DFT results

Q: What does DD-r2SCANH give for tetragonal Al₂ZnGeN₄ in I-42m?
A: The calculated minimum direct band gap is 4.797 eV.

Task: estimate the HSE result for tetragonal GeTi₄C₄Sn in I-4.
Answer: calculated minimum direct band gap 1.031 eV

Task: estimate the HSE result for tetragonal rubidium hafnium sulfide Rb₄HfS₄ in I-42m (external pressure of 1 GPa).
Answer: calculated minimum direct band gap 3.557 eV

Task: estimate the HSE result for monoclinic HgLi₂SiSSe₃ in Cm.
Answer: calculated minimum direct band gap 2.468 eV and median of the optical transition energies 6.689 eV

Q: What does GGA-PBEsol give for K2CaBr4 in I4/mmm?
A: The calculated minimum direct band gap is 4.121 eV.

Task: estimate the r2SCANh result for CaMgV2O7 in C2.
Answer: calculated minimum direct band gap 4.522 eV

Task: estimate the GGA-PBEsol result for ilmenite-type SnCaO₃ (-4.5% (0001) biaxial strain, out-of-plane dimension fixed).
Answer: calculated minimum direct band gap 4.027 eV

Task: estimate the r2SCAN+rVV10 result for rhombohedral CO₂ in R-3c (external pressure of 2 GPa).
Answer: calculated minimum direct band gap 7.551 eV

Task: estimate the rev-vdW-DF2 result for monoclinic H₃PO₄ in Cm (external pressure of 4 GPa).
Answer: calculated minimum direct band gap 6.370 eV

Q: What does DD-RSH-CAM give for monoclinic C₆H₉N₃S₂ in P2₁?
A: The calculated minimum direct band gap is 4.208 eV.

Q: What does PBE0 give for NaAuS2 in Cmcm?
A: The calculated minimum direct band gap is 2.551 eV.

Task: estimate the vdW-DF-C09 result for orthorhombic C₃H₃BrO₂ in Cmc2₁ (external pressure of 1 GPa).
Answer: calculated minimum direct band gap 2.933 eV

Q: What does v2-sregTM give for triclinic C₈H₅IN₂O₆ in P-1?
A: The calculated minimum direct band gap is 2.254 eV.

Task: estimate the HSE result for rhombohedral barium zinc selenide Ba₃ZnSe₄ in R-3c.
Answer: calculated minimum direct band gap 2.746 eV and direction-averaged hole mass m_h (harmonic mean) 0.553 m_e

Task: estimate the AM05 result for rhombohedral NbSeSH in R3m (uniaxially strained by -1.5% along [11-20]).
Answer: calculated minimum direct band gap 2.199 eV

Q: What does evGW0@r2SCAN give for rhombohedral Sn₂SBr₂ in R-3m?
A: The calculated minimum direct band gap is 1.421 eV.